DFT results

TmNi4P2 (space group P4_2/mnm) was studied in r2SCAN, where its bulk modulus B equals 188 GPa.

A neutral cadmium vacancy defect (Vac(Cd)) in HgCd5Te2Se4 (space group C2) (Cd-rich chemical potentials) was studied in r2SCAN+rVV10, where its E_f equals 2.76 eV.

Ti36SnSi17N18 (space group P-6m2) was studied in r2SCAN, where its elastic shear modulus equals 119 GPa and its modulus of elasticity in tension equals 295 GPa.

Within r2SCAN, NiAu7 (space group Fm-3m) is found to have an elastic shear modulus of 24 GPa and a modulus of elasticity in tension of 70 GPa.